Q: What does r²SCAN with HSE06 band edges give for YIr2 on AlN(10-10) (remark: this method failed its lab check)?
A: The Schottky barrier height for electrons is 3.18 eV and the Schottky barrier height for holes is 2.43 eV.